Relaxed structures from a DFT study of the reaction CH4* → CH3* + H* on Si-terminated CoSi2(111) precovered with 5.4 CH3 per nm²

They can include metastable forms and reference structures, such as a clean host or a free molecule. Learned potentials proposed many of the starting structures, and made any amorphous part.

A slab (C6Co36H18Si72), relaxed in rev-vdW-DF2 with the first 54 atoms held:
132
Lattice="11.3475 0 0 -5.6737 9.8272 0 0 0 27.5" pbc="T T F"
Si 0 2.184 6
Si 3.783 2.184 6
Si 7.565 2.184 6
Si -1.891 5.46 6
Si 1.891 5.46 6
Si 5.674 5.46 6
Si -3.782 8.735 6
Si 0 8.735 6
Si 3.783 8.735 6
Co 1.891 1.092 6.772
Co 5.674 1.092 6.772
Co 9.456 1.092 6.772
Co 0 4.368 6.772
Co 3.783 4.368 6.772
Co 7.565 4.368 6.772
Co -1.891 7.643 6.772
Co 1.891 7.643 6.772
Co 5.674 7.643 6.772
Si 0 0 7.544
Si 3.783 0 7.544
Si 7.565 0 7.544
Si -1.891 3.276 7.544
Si 1.891 3.276 7.544
Si 5.674 3.276 7.544
Si -3.783 6.552 7.544
Si 0 6.552 7.544
Si 3.783 6.552 7.544
Si 1.891 1.092 9.088
Si 5.674 1.092 9.088
Si 9.456 1.092 9.088
Si 0 4.368 9.088
Si 3.783 4.368 9.088
Si 7.565 4.368 9.088
Si -1.891 7.643 9.088
Si 1.891 7.643 9.088
Si 5.674 7.643 9.088
Co 0 0 9.861
Co 3.783 0 9.861
Co 7.565 0 9.861
Co -1.891 3.276 9.861
Co 1.891 3.276 9.861
Co 5.674 3.276 9.861
Co -3.783 6.552 9.861
Co 0 6.552 9.861
Co 3.783 6.552 9.861
Si 0 2.184 10.633
Si 3.783 2.184 10.633
Si 7.565 2.184 10.633
Si -1.891 5.46 10.633
Si 1.891 5.46 10.633
Si 5.674 5.46 10.633
Si -3.782 8.735 10.633
Si 0 8.735 10.633
Si 3.783 8.735 10.633
Si 0.014 0.021 12.149
Si 3.798 0.028 12.148
Si 7.579 0.032 12.138
Si -1.879 3.28 12.139
Si 1.903 3.286 12.137
Si 5.685 3.283 12.136
Si -3.77 6.562 12.134
Si 0.013 6.566 12.141
Si 3.796 6.567 12.133
Co 0.017 2.208 13.027
Co 3.788 2.215 13.038
Co 7.574 2.212 13.043
Co -1.878 5.485 12.998
Co 1.903 5.493 13.011
Co 5.683 5.493 12.998
Co -3.764 8.757 13.001
Co 0.014 8.775 13.003
Co 3.791 8.772 13.008
Si 0.008 4.376 13.533
Si 3.801 4.388 13.523
Si 7.566 4.387 13.526
Si -1.873 7.649 13.538
Si 1.904 7.662 13.52
Si 5.677 7.654 13.527
Si 1.899 1.098 13.575
Si 5.684 1.113 13.567
Si 9.465 1.11 13.569
Si -3.768 7.919 15.223
Si 0.045 7.954 15.218
Si 0.01 1.42 15.294
Si 3.791 1.403 15.291
Si 7.575 1.39 15.338
Si 1.933 4.639 15.257
Si -1.908 4.665 15.263
Si 5.684 4.673 15.3
Si 3.768 7.931 15.254
Co 0.011 3.589 15.64
Co 3.801 3.554 15.599
Co 7.57 3.561 15.603
Co 1.897 6.805 15.619
Co 5.681 6.847 15.628
Co 1.9 0.262 15.716
Co 5.675 0.272 15.671
Co 9.476 0.27 15.671
Co -1.858 6.845 15.675
Si 0.025 5.753 16.445
Si -1.869 9.031 16.468
Si 5.676 9.017 16.455
Si 1.909 2.478 16.636
Si 5.683 2.48 16.637
Si 9.458 2.48 16.632
Si 3.795 5.73 16.617
Si 7.573 5.741 16.615
Si 1.904 9.004 16.625
C 1.855 2.467 18.529
C 5.692 2.492 18.536
C 9.485 2.538 18.531
C 3.795 5.78 18.516
C 7.627 5.92 18.502
C 1.906 8.968 18.519
H -3.645 6.991 18.748
H 7.716 0.151 18.93
H 6.286 1.65 18.917
H 10.078 1.7 18.927
H 2.676 1.853 18.928
H 0.908 2.022 18.865
H 4.67 2.389 18.926
H 8.466 2.466 18.937
H 6.125 3.425 18.922
H -1.412 3.481 18.875
H 1.931 3.485 18.938
H 4.386 4.947 18.922
H -2.839 5.406 18.914
H 2.767 5.702 18.901
H 4.236 6.723 18.872
H 2.734 8.342 18.88
H 0.956 8.553 18.889
H 6.72 5.52 18.977
